Computed values

With r2SCAN meta-GGA, we obtain for interstitial hydrogen in amorphous InGaZnO$_4$ quenched at 270 K/ps (mean over O sites bonded to 3 In + 1 Zn) (remark: a learned potential made the glass; not checked against measurements) an energy relative to the average O site, charge +1 of 0.03 eV.
Calculations on hydrogen interstitial (H_i) in a-In-Ga-Zn-O with In:Ga:Zn = 4:2:3 (mean over O sites bonded to 1 Ga + 3 Zn) with r2SCAN meta-GGA (remark: a learned potential made the glass; not checked against measurements) yield an energy relative to the average O site, charge +1 of 0.13 eV.
Calculations on interstitial H in amorphous In-Ga-Zn oxide (In:Ga:Zn = 1:3:2) (mean over O sites bonded to 2 In + 1 Ga) with r2SCAN meta-GGA (remark: a learned potential made the glass; not checked against measurements) yield an energy relative to the average O site, charge +1 of -0.15 eV.
Calculations on hydrogen interstitial (H_i) in a-In-Ga-Zn-O with In:Ga:Zn = 1:2:1 (mean over O sites bonded to 1 In + 3 Ga) with r2SCAN meta-GGA (remark: a learned potential made the glass; not checked against measurements) yield an energy relative to the average O site, charge +1 of 0.10 eV.
Calculations on oxygen vacancy in 2:1:1 amorphous In-Ga-Zn oxide (In:Ga:Zn cation ratio) (mean over O sites bonded to 2 In + 1 Ga) with r2SCAN meta-GGA (remark: a learned potential made the glass; not checked against measurements) yield an energy relative to the average O site, charge +2 of 0.06 eV.